Computed values

According to r²SCAN, Sr3NiZn2Sb4 (strontium nickel zinc antimonide) in Cm, no. 8 has a crystal density of 5.72 g/cm^3, an energy above the lowest-energy combination of other phases of 117 meV/atom, a cohesive energy of the solid of 3.03 eV/atom and a DOS at EF of 0.26 per eV per atom. According to the relaxation of a second structure type (r2SCAN), CdF2 in P42/mnm has an Eg(fluorite) − Eg(starting phase) at the DFT level of 0.22 eV and a volume difference of the fluorite polymorph relative to the starting phase of -14.5 %. According to r²SCAN, ZrSnS3 (zirconium tin sulfide) in Pnma, no. 62 has a r2SCAN-calculated ε_inf of 8.49. At the r2SCAN+U+rVV10 level, Bi2Fe2O5 (bismuth iron oxide) in P-1, no. 2 shows a net magnetization of 0.00 μB per atom.